Simulation summary

1. PbCdS2 [P3m1]: hybrid DFT (HSE06) calculated smallest valence-to-conduction band gap at the same k-point 2.647 eV
2. In1 N4 Sc2 Y1 [I4/mmm], +0.75% uniaxial strain along [100]: DFT-PBEsol lowest optical phonon frequency at Γ (imaginary shown as negative) 127.8 cm-1
3. Ba2 Bi1 O6 Sb1 [R$\bar{3}$]: MACE-MPA-0 (machine-learned potential) (remark: doubtful: the cell is unstable against strain in DFT) bulk modulus B 121 GPa
4. Ir2 O5 Pb2 [P4/mmm]: MACE-MPA-0 (machine-learned potential) lowest optical phonon frequency at Γ (imaginary shown as negative) -195.4 cm-1
5. Ga2NSb [P3m1]: DFT-PBEsol calculated density 6.351 g/cc, mean nearest-neighbour (NN) spacing 2.272 Å, cell parameter a 3.146 Å, c-axis length 16.79 Å, mean bond length between the Sb site and its 4 nearest neighbours 3.057 Å
6. Ir2 O8 Ru1 Ti1 [Pmmm]: DFT-PBE cell parameter a 3.118 Å, lattice constant b 6.447 Å, c-axis length 6.449 Å, calculated density 8.472 g/cc, mean nearest-neighbour (NN) spacing 1.976 Å, minimum first-shell coordination distance d$_{min}$ of Ru 1.959 Å
7. cubic perovskite KMgF3 [Pm-3m]: WC (remark: doubtful) hole eff. mass (directional harmonic avg.) 2.593 m_e
8. O4 Ru1 V1 [Cmmm], +1.5% biaxial strain in the (001) plane: PET-OMAD-S (machine-learned potential) volume 10.1 Å³/atom
9. Be1 Te4 Zn3 [P3m1]: DFT-PBEsol enthalpy of formation -0.36 eV atom⁻¹
10. Cu1 La1 O1 Se1 [P4/nmm], -1% uniaxial strain along [100]: DFT-PBEsol total energy per atom referenced to zero strain 0.812 meV/atom, tension-positive uniaxial stress -1.423 GPa
11. PtTe2 [P-3m1]: PBE+D3(BJ) DOS near E$_{F}$ (about ±0.2 eV) 0.420 states/eV per atom, average band velocity magnitude at E$_{F}$ 5.906 10⁵ m/s
12. La4ZnAs4O [P-43m], +1.5% biaxial strain in the (001) plane: DFT-PBEsol volume 24.9 Å³/atom
13. LiNb2O5 [Cmmm], +2.25% uniaxial strain along [010]: DFT (r2SCAN) maximum first-shell bond length around lithium 2.868 Å, mean transverse strain ε$_{trans}$ -0.318 %
14. Ge1 Si1 Sn2 [R3m]: GFN1-xTB (tight binding) (remark: without LO-TO splitting) ω$_{max}$(Γ) 298 cm-1
15. S3 Se1 W2 [P3m1]: PBE0 calculated electronic band gap 2.02 eV
16. Ag1 Mg1 [R$\bar{3}$m], -3% biaxial strain in the (0001) plane: DFT (LDA) cell parameter a 2.892 Å, c-axis length 13.79 Å, calculated density 6.588 g/cc, mean nearest-neighbour (NN) spacing 2.842 Å, minimum first-shell coordination distance d$_{min}$ of Ag 2.842 Å, maximum first-shell bond length around silver 2.892 Å [lab value: unstrained Ag1 Mg1 (beta', Pm-3m): density 6.033 g/cm³ (single crystal, 300 K)]